| crystal | symmetry | case | theory | remark | change in the relaxed work of separation per S atom (its segregation energy from the crystal to the new surface, negative if it embrittles) [eV] | relative change in the relaxed work of separation (from the pure crystal's) [%] |
|---|---|---|---|---|---|---|
| cubic copper (Cu) | Fm-3m, #225 | brittle cleavage along a (111) sheet of S solutes occupying Cu lattice sites, 9.04 S per nm² or 1 per 2 primitive cells of the plane, neutral cell, cut between atomic planes 2.06 Å apart | r²SCAN | this method missed its lab check | -1.33 | -61.2 |